First-principles data

- Pb3ScS4 in Pm-3m: vdW-DF-cx (remark: doubtful: it includes the strain energy of another functional's geometry) mixing energy relative to ScS and PbS in the Fm-3m structure 207.6 meV/atom